[DFT-r2SCAN] amorphous In-Ga-O with In:Ga = 3:1, Ga atom (neighbours O at 1.85, 1.86 and 1.92 Å; H at 1.57 Å; nearest metal In at 3.15 Å; 1.57 Å from the defect) at an O vacancy holding one H (charge +1; as H on metal; the missing O was bonded to 2 In and 1 Ga; nearest metals Ga at 1.8 Å, In at 2.6 Å, In at 2.6 Å, Ga at 2.9 Å and In at 3.6 Å) (remark: not checked against measurements; a learned potential made the glass; without the cell's charged background, about 0.2 eV higher per unit of positive charge; with the core hole its sign may differ): initial-state chemical shift of the Ga 1s binding energy from its mean in the defect-free film = 0.40 eV, Ga 1s binding energy shift in the initial-state approximation, relative to the same atom without the defect = 0.33 eV
[DFT-r2SCAN] amorphous InGaZnO_x (In/Ga/Zn molar ratio 1/3/6), Ga atom (bonded to 4 O; 1.82 Å from the defect) at an O vacancy (charge +2; the missing O was bonded to 2 Ga and 1 Zn; nearest metals Ga at 1.8 Å, Zn at 2.0 Å, Ga at 2.7 Å, Zn at 3.0 Å and Zn at 3.5 Å) (remark: not checked against measurements; a learned potential made the glass; includes a lasting rearrangement of the glass; without the cell's charged background, about 0.2 eV higher per unit of positive charge; with the core hole its sign may differ): initial-state chemical shift of the Ga 1s binding energy from its mean in the defect-free film = -0.10 eV, Ga 1s binding energy shift in the initial-state approximation, relative to the same atom without the defect = -0.01 eV
[DFT-r2SCAN] amorphous InGaZnO4, Ga atom (bonded to 5 O; 3.38 Å from the defect) at an O vacancy (charge +2; the missing O was bonded to 2 Ga and 1 Zn; nearest metals Ga at 2.3 Å, Zn at 2.6 Å, Ga at 3.0 Å, Ga at 3.4 Å and Zn at 3.4 Å) (remark: not checked against measurements; a learned potential made the glass; without the cell's charged background, about 0.2 eV higher per unit of positive charge; with the core hole its sign may differ): initial-state chemical shift of the Ga 1s binding energy from its mean in the defect-free film = 0.20 eV, Ga 1s binding energy shift in the initial-state approximation, relative to the same atom without the defect = 0.06 eV
[DFT-r2SCAN] amorphous InGaZnO_x (In/Ga/Zn molar ratio 2/1/2), Ga atom (bonded to 4 O; 2.78 Å from the defect) at interstitial H (charge -1; as H on metal; nearest metals Zn at 1.6 Å, Zn at 1.7 Å, Ga at 2.8 Å, Zn at 3.3 Å and Ga at 3.3 Å) (remark: not checked against measurements; a learned potential made the glass; usually not the lowest form at this charge; without the cell's charged background, about 0.2 eV higher per unit of positive charge; with the core hole its sign may differ): initial-state chemical shift of the Ga 1s binding energy from its mean in the defect-free film = 0.20 eV, Ga 1s binding energy shift in the initial-state approximation, relative to the same atom without the defect = 0.14 eV
[DFT-r2SCAN] amorphous In-Ga-Zn oxide (In:Ga:Zn = 1:2:1), Ga atom (bonded to 5 O; 3.51 Å from the defect) at an O vacancy holding one H (charge +1; as H on metal; the missing O was bonded to 1 In and 2 Ga; nearest metals Ga at 1.8 Å, In at 1.9 Å, Ga at 2.2 Å, Ga at 3.6 Å and Ga at 3.7 Å) (remark: not checked against measurements; a learned potential made the glass; includes a lasting rearrangement of the glass; without the cell's charged background, about 0.2 eV higher per unit of positive charge; with the core hole its sign may differ): initial-state chemical shift of the Ga 1s binding energy from its mean in the defect-free film = -0.29 eV, Ga 1s binding energy shift in the initial-state approximation, relative to the same atom without the defect = 0.00 eV
[DFT-r2SCAN] am-Ga2O3, Ga atom (bonded to 4 O; to 5 O without the defect; 3.84 Å from the defect) at an O vacancy (charge +2; the missing O was bonded to 3 Ga; nearest metals Ga at 2.2 Å, Ga at 2.3 Å, Ga at 2.7 Å, Ga at 3.3 Å and Ga at 3.8 Å) (remark: not checked against measurements; a learned potential made the glass; without the cell's charged background, about 0.2 eV higher per unit of positive charge; with the core hole its sign may differ): initial-state chemical shift of the Ga 1s binding energy from its mean in the defect-free film = 0.27 eV, Ga 1s binding energy shift in the initial-state approximation, relative to the same atom without the defect = 0.43 eV
[DFT-r2SCAN] amorphous InGaZnO_x (In/Ga/Zn molar ratio 1/3/2), Ga atom (bonded to 4 O; 3.13 Å from the defect) at interstitial H (charge -1; as a hydroxyl; nearest metals Ga at 2.4 Å, Zn at 2.6 Å, In at 3.0 Å, Ga at 3.1 Å and Zn at 3.3 Å) (remark: not checked against measurements; a learned potential made the glass; metals trap two of the electrons, and in HSE06 such forms are almost never as stable as charge +1; includes a lasting rearrangement of the glass; without the cell's charged background, about 0.2 eV higher per unit of positive charge; with the core hole its sign may differ): initial-state chemical shift of the Ga 1s binding energy from its mean in the defect-free film = 0.07 eV, Ga 1s binding energy shift in the initial-state approximation, relative to the same atom without the defect = 0.32 eV
[DFT-r2SCAN] amorphous In-Ga-O with In:Ga = 1:1, Ga atom (bonded to 4 O; 2.86 Å from the defect) at an O vacancy holding one H (charge -1; as H on metal; the missing O was bonded to 2 In and 1 Ga; nearest metals Ga at 1.7 Å, In at 2.3 Å, In at 2.4 Å, Ga at 3.1 Å and In at 3.2 Å) (remark: not checked against measurements; a learned potential made the glass; metals trap two of the electrons, and in HSE06 such forms are almost never as stable as charge +1; without the cell's charged background, about 0.2 eV higher per unit of positive charge; with the core hole its sign may differ): initial-state chemical shift of the Ga 1s binding energy from its mean in the defect-free film = -0.02 eV, Ga 1s binding energy shift in the initial-state approximation, relative to the same atom without the defect = 0.09 eV
[DFT-r2SCAN] amorphous InGaZnO_x (In/Ga/Zn molar ratio 3/2/1), Ga atom (bonded to 4 O; 3.84 Å from the defect) at an O vacancy (charge 0; the missing O was bonded to 2 In, 1 Ga and 1 Zn; nearest metals Zn at 1.7 Å, Ga at 1.7 Å, In at 2.6 Å, In at 3.0 Å and In at 3.7 Å) (remark: not checked against measurements; a learned potential made the glass; with the core hole its sign may differ): initial-state chemical shift of the Ga 1s binding energy from its mean in the defect-free film = -0.07 eV, Ga 1s binding energy shift in the initial-state approximation, relative to the same atom without the defect = 0.03 eV
[DFT-r2SCAN] amorphous InGaZnO_x (In/Ga/Zn molar ratio 5/1/6), Ga atom (bonded to 4 O; 2.41 Å from the defect) at interstitial H (charge -1; as H on metal; nearest metals Ga at 1.6 Å, Ga at 2.4 Å, Zn at 2.4 Å, Zn at 2.9 Å and In at 3.2 Å) (remark: not checked against measurements; a learned potential made the glass; usually not the lowest form at this charge; without the cell's charged background, about 0.2 eV higher per unit of positive charge; with the core hole its sign may differ): initial-state chemical shift of the Ga 1s binding energy from its mean in the defect-free film = 0.03 eV, Ga 1s binding energy shift in the initial-state approximation, relative to the same atom without the defect = 0.20 eV
[DFT-r2SCAN] amorphous In-Ga oxide (In:Ga = 1:5), Ga atom (neighbours O at 1.84, 1.87, 1.89, 1.94 and 2.10 Å; nearest metal Ga at 2.84 Å), defect-free, quenched sample 1 (remark: not checked against measurements; a learned potential made the glass): initial-state chemical shift of the Ga 1s binding energy from its mean in the defect-free film = -0.49 eV
[DFT-r2SCAN] amorphous In-Ga-Zn oxide (In:Ga:Zn = 3:1:2), Ga atom (bonded to 4 O; 3.52 Å from the defect) at an O vacancy (charge 0; the missing O was bonded to 1 In and 3 Zn; nearest metals In at 1.7 Å, Zn at 2.0 Å, Zn at 2.3 Å, Zn at 2.5 Å and Zn at 3.4 Å) (remark: not checked against measurements; a learned potential made the glass; it may ionize in a larger cell; with the core hole its sign may differ): initial-state chemical shift of the Ga 1s binding energy from its mean in the defect-free film = -0.26 eV, Ga 1s binding energy shift in the initial-state approximation, relative to the same atom without the defect = 0.04 eV
[DFT-r2SCAN] amorphous In-Ga-O with In:Ga = 1:2, Ga atom (bonded to 4 O; 3.77 Å from the defect) at interstitial H (charge +1; as a hydroxyl; nearest metals Ga at 2.5 Å, Ga at 2.5 Å, Ga at 2.7 Å, Ga at 3.3 Å and Ga at 3.5 Å) (remark: not checked against measurements; a learned potential made the glass; without the cell's charged background, about 0.2 eV higher per unit of positive charge; with the core hole its sign may differ): initial-state chemical shift of the Ga 1s binding energy from its mean in the defect-free film = -0.10 eV, Ga 1s binding energy shift in the initial-state approximation, relative to the same atom without the defect = 0.06 eV
[DFT-r2SCAN] amorphous InGaZnO_x (In/Ga/Zn molar ratio 2/1/1), Ga atom (bonded to 4 O; 2.80 Å from the defect) at an O vacancy holding two H (charge +2; as one H on metal and a hydroxyl; the missing O was bonded to 2 Ga and 1 Zn; nearest metals Ga at 1.8 Å, Ga at 1.9 Å, Zn at 2.1 Å, Ga at 2.5 Å and Ga at 3.7 Å) (remark: not checked against measurements; a learned potential made the glass; without the cell's charged background, about 0.2 eV higher per unit of positive charge; with the core hole its sign may differ): initial-state chemical shift of the Ga 1s binding energy from its mean in the defect-free film = 0.44 eV, Ga 1s binding energy shift in the initial-state approximation, relative to the same atom without the defect = -0.12 eV
[DFT-r2SCAN] amorphous Ga-Zn oxide (Ga:Zn = 1:1), Ga atom (bonded to 4 O; 3.88 Å from the defect) at interstitial H (charge +1; as a hydroxyl; nearest metals Ga at 2.3 Å, Zn at 2.3 Å, Ga at 2.4 Å, Ga at 2.6 Å and Zn at 2.8 Å) (remark: not checked against measurements; a learned potential made the glass; without the cell's charged background, about 0.2 eV higher per unit of positive charge; with the core hole its sign may differ): initial-state chemical shift of the Ga 1s binding energy from its mean in the defect-free film = 0.16 eV, Ga 1s binding energy shift in the initial-state approximation, relative to the same atom without the defect = 0.09 eV
[DFT-r2SCAN] amorphous Ga-Zn-O with Ga:Zn = 2:1, Ga atom (bonded to 5 O; 3.85 Å from the defect) at an O vacancy holding one H (charge -1; as H on metal; the missing O was bonded to 2 Ga and 2 Zn; nearest metals Ga at 1.1 Å, Ga at 1.7 Å, Zn at 2.5 Å, Ga at 3.2 Å and Zn at 3.4 Å) (remark: not checked against measurements; a learned potential made the glass; metals trap two of the electrons, and in HSE06 such forms are almost never as stable as charge +1; includes a lasting rearrangement of the glass; without the cell's charged background, about 0.2 eV higher per unit of positive charge; with the core hole its sign may differ): initial-state chemical shift of the Ga 1s binding energy from its mean in the defect-free film = -0.48 eV, Ga 1s binding energy shift in the initial-state approximation, relative to the same atom without the defect = -0.45 eV
[DFT-r2SCAN] amorphous In-Ga-Zn oxide (In:Ga:Zn = 1:1:2), Ga atom (bonded to 5 O; 3.97 Å from the defect) at an O vacancy (charge +2; the missing O was bonded to 1 In, 1 Ga and 2 Zn; nearest metals Zn at 1.7 Å, In at 2.3 Å, Ga at 2.5 Å, Zn at 3.1 Å and Zn at 3.3 Å) (remark: not checked against measurements; a learned potential made the glass; includes a lasting rearrangement of the glass; without the cell's charged background, about 0.2 eV higher per unit of positive charge; with the core hole its sign may differ): initial-state chemical shift of the Ga 1s binding energy from its mean in the defect-free film = 0.23 eV, Ga 1s binding energy shift in the initial-state approximation, relative to the same atom without the defect = 0.29 eV
[DFT-r2SCAN] amorphous In-Ga-O with In:Ga = 2:1, Ga atom (bonded to 4 O; 4.00 Å from the defect) at an O vacancy holding two H (charge +2; as one H on metal and a hydroxyl; the missing O was bonded to 3 In and 1 Ga; nearest metals In at 2.1 Å, Ga at 2.1 Å, In at 2.4 Å, In at 2.6 Å and In at 3.3 Å) (remark: not checked against measurements; a learned potential made the glass; without the cell's charged background, about 0.2 eV higher per unit of positive charge; with the core hole its sign may differ): initial-state chemical shift of the Ga 1s binding energy from its mean in the defect-free film = -0.02 eV, Ga 1s binding energy shift in the initial-state approximation, relative to the same atom without the defect = 0.09 eV
[DFT-r2SCAN] amorphous In-Ga-Zn oxide (In:Ga:Zn = 4:1:1), Ga atom (with a share of the trapped electrons; neighbours O at 1.90, 1.92 and 1.97 Å; nearest metal Ga at 2.80 Å; 1.55 Å from the defect) at an O vacancy (charge 0; the missing O was bonded to 2 In and 2 Ga; nearest metals Ga at 1.5 Å, Ga at 1.7 Å, In at 2.3 Å, In at 2.4 Å and Ga at 3.4 Å) (remark: not checked against measurements; a learned potential made the glass; the structure isn't a minimum in HSE06; with the core hole its sign may differ): initial-state chemical shift of the Ga 1s binding energy from its mean in the defect-free film = 0.43 eV, Ga 1s binding energy shift in the initial-state approximation, relative to the same atom without the defect = 0.18 eV
[DFT-r2SCAN] amorphous InGaZnO_x (In/Ga/Zn molar ratio 1/1/4), Ga atom (bonded to 5 O; 3.72 Å from the defect) at an O vacancy (charge +2; the missing O was bonded to 1 In and 3 Zn; nearest metals Zn at 2.0 Å, Zn at 2.3 Å, In at 2.4 Å, Zn at 2.6 Å and Zn at 3.3 Å) (remark: not checked against measurements; a learned potential made the glass; without the cell's charged background, about 0.2 eV higher per unit of positive charge; with the core hole its sign may differ): initial-state chemical shift of the Ga 1s binding energy from its mean in the defect-free film = -0.25 eV, Ga 1s binding energy shift in the initial-state approximation, relative to the same atom without the defect = 0.08 eV